DFT results

Formula  Symmetry  System  Functional  Remark  Result
gas-phase reaction AlBr3(CO) → AlBr3 + CO  -  -  a collision-limit estimate on r2SCAN-D4//PBE0-D3(BJ)  not checked against measurements  log10 of an upper bound on the high-pressure rate constant in s⁻¹ (200 °C) 11.2; log10 of an upper bound on the high-pressure rate constant in s⁻¹ (300 °C) 12.2; log10 of an upper bound on the high-pressure rate constant in s⁻¹ (400 °C) 13.0
the aqueous conversion of [BaF(OH)(H2O)6] (square antiprismatic, singlet) to [BaF(OH)(H2O)4] (trigonal prismatic, singlet)  -  balanced by liquid water  ωB97M-V/SMD//B3LYP-D4 with 12 explicit outer waters and a learned potential's vibrations  not checked against measurements; unsure by about 10 kJ/mol  standard Gibbs energy change at 25 °C 14.0 kJ/mol
regular As-As bond with added 2 H near the interface of Al2O3 on As-terminated In0.5Ga0.5As(001)  -  interface 1 (Al2O3 on the upper As-terminated In0.5Ga0.5As(001) face), 1.2 Å into the In0.5Ga0.5As  HSE  one site in one model; includes a wider rearrangement of the stack; not checked against measurements  binding energy (positive if bound) relative to 2 free H atoms (charge +2 before and after) 5.40 eV; binding energy (positive if bound) relative to 2 free H atoms (Fermi level at the VBM of In0.5Ga0.5As) 5.03 eV; binding energy (positive if bound) relative to 2 free H atoms (Fermi level at mid-gap of In0.5Ga0.5As) 4.51 eV
Pb2ZrTiO6 (lead zirconium titanium oxide)  R3m  Ta in an interstitial position  r²SCAN  this charge state isn't settled  Bader charge of the Ta atom (defect charge -1) 1.30 e
non-crystalline In–Ga–Zn oxide with [In]:[Ga]:[Zn] = 5:1:3  -  O atom (bonded to 2 In and 2 Zn; 2.71 Å from the defect) at an O vacancy (charge +2; the missing O was bonded to 3 In and 1 Zn; nearest metals In at 2.3 Å, In at 2.7 Å, Zn at 2.7 Å, In at 2.8 Å and In at 3.4 Å)  r²SCAN  such values missed their lab check; a learned potential made the glass; includes a lasting rearrangement of the glass; the sign means little, as η is near 1  quadrupole coupling C_Q of ¹⁷O -1.90 MHz; field-gradient asymmetry η 0.99
isolated Cu adatom on strained Au(111) (in-plane εxx = εyy = −3%)  -  -  r2SCAN+rVV10  this method missed its lab check on metal adatoms  adsorption energy from the free atom (negative if bound) -3.030 eV
organosilicate glass (SiCOH) with CH3/Si = 1 (Si22C22O33H66 model)  -  reaction Si-CH3 + HF → Si-F + CH4 of one molecule with one Si-CH3 bond, lowest located in a site search for this bond type  rev-vdW-DF2 on r2SCAN+rVV10 geometries  the same calculation in r2SCAN+rVV10 missed its lab check on reaction energies; the glass is a bond-switching model  reaction energy (from the free gas and the empty glass, with the by-product removed to the gas, negative if favourable) -1.60 eV
the gas-phase reaction ZrCl3(OMe) → ZrCl2(OMe) + Cl  -  -  PBE0-D3(BJ)  -  Zr-Cl distance to the leaving ligand in the reactant 2.343 Å; total Wiberg-Mayer bond order to the leaving ligand 0.98; relaxed force constant of the bond that breaks 230 N/m; Bader charge on the leaving ligand in the reactant -0.63 e; electronic dissociation energy to unrelaxed fragments 514 kJ/mol
erbium-doped GaN, hexagonal BN-like polymorph with planarity enforced, 33.3% cation-site doping  -  zero pressure, one Ga32Er16N48 SQS  r²SCAN  not checked against measurements  lattice constant a 3.529 Å; lattice constant c 4.801 Å
monoclinic (P21/c) HfO2 with Al on 6.25% of the cation sites and Ta on 6.25% of the cation sites  -  clamped to the polar phase's (001) plane at -2% biaxial strain, in its own lowest orientation, one quasi-random Hf28Al2Ta2O64 cell  r²SCAN  not checked against measurements  mean static permittivity (at fixed strain) 17.7; static permittivity normal to the film (at fixed strain, with its long axis along the film's normal and its twofold axis in the film's plane) 15.2; mean optical permittivity 4.59; lowest principal static permittivity (at fixed strain) 14.8; middle principal static permittivity (at fixed strain) 19.0; highest principal static permittivity (at fixed strain) 19.3
gas-phase dissociative ionization e⁻ + NbMe5 → NbMe4 + CH3⁺ + 2 e⁻  -  -  PBE0-D3(BJ)//ωB97X-D3(BJ)  not checked against measurements  thermochemical threshold energy at 0 K 11.84 eV
gas-phase ligand-exchange reaction Ga(CH3)3 + SiH2I2 → Ga(CH3)2I + SiH2ICH3  -  -  ωB97X-D3(BJ)  -  Ga-C distance (reacting bond in the first reactant) 1.97 Å; Ga-C Mayer bond order (reacting bond in the first reactant) 1.03; Hirshfeld charge on the Ga in the first reactant 0.52 e; Si-I distance (reacting bond in the second reactant) 2.41 Å; Si-I Mayer bond order (reacting bond in the second reactant) 1.18; Hirshfeld charge on the Si in the second reactant 0.24 e